Simulation summary

Crystal & Symmetry & System & Functional & Remark & Result \\
\hline
In2Al5GaTe4S4 & Cm & - & r²SCAN+D3(BJ) & - & formation energy -0.60 eV per atom \\
In$_5$Se(010) surface & Cm & film 7.7 angstroms in thickness & MACE-MPA-0 (machine-learned potential) & doubtful: the cells may differ in a second way, such as a distortion that only some of them made, so their differences needn't come from the stated change & surface energy 0.27 J/m² \\
BaCo$_4$P$_4$Y(101) surface & P4/mmm & film 3.5 angstroms in thickness & r2SCAN & - & density of states within about 0.2 eV of the Fermi level 0.468 states/eV per atom; spin polarisation near the Fermi level -22.64 %; largest spin moment on one atom 1.176 μB \\
Ru3Rh2CoAl6 & Immm & neutral Co-on-Ru antisite (site 2 of 2), 24-atom cell, from the pure elements & PBEsol & - & formation energy 0.14 eV \\
BeP$_4$Si$_2$Zn & I-4 & In$_{Zn}$ center, on 1 of 5 sublattice sites & r2SCAN & - & substitution energy 1.58 eV \\
Cd$_3$O$_2$S & Cc & Au$_{Cd}$ center (next to 3 O), on 1 of 18 sublattice sites & DD-r²SCANH & - & calculated widest gap near the Fermi level 1.378 eV; calculated gap between filled and empty levels 1.378 eV; net spin moment of the cell 1 μB; largest spin moment on one atom 0.324 μB \\
AuAlSeS & Cm & - & PBEsol & - & volume 20.7 Å³ per atom \\
AuCaGa$_2$Pd & P4/nmm & - & PBEsol & - & calculated band gap 0.00 eV \\
MnNbPt$_{14}$ & P4/mmm & V$_{Pt}$[0] center (site 2 of 5), calculated in a cell of 32 atoms & HISS & doubtful & net spin moment of the cell 17.71 μB \\
Pt$_5$VZn$_3$ & Imm2 & - & vdW-DF2 & doubtful: it includes the strain energy of another functional's geometry & formation energy -0.29 eV per atom \\
Au$_3$CuIn & P2$_1$/c & - & PBEsol & - & shortest distance between two atoms 2.615 Å \\
Sc$_4$SeTe$_3$ & Pm-3m & - & r2SCAN & - & volume 24.4 Å³ per atom \\
AuNbPt(001) surface & Cmcm & film 11.6 angstroms in thickness & r2SCAN & - & surface energy 1.96 J/m² \\
InZr$_3$(10-10) surface & P6$_3$/mmc & film 10.8 angstroms in thickness & r²SCAN+D3(BJ)-ATM & - & density of states within about 0.2 eV of the Fermi level 0.888 states/eV per atom \\
MoN$_2$Ti$_3$(100) surface & C2/m & film 8.5 angstroms in thickness & HSEsol & - & work function 3.31 eV \\
La$_4$MgZn & P4/mmm & Ca$_{Mg}$ center, on 1 of 4 sublattice sites & HSE06 & - & density of states within about 0.4 eV of the Fermi level 1.030 states/eV per atom \\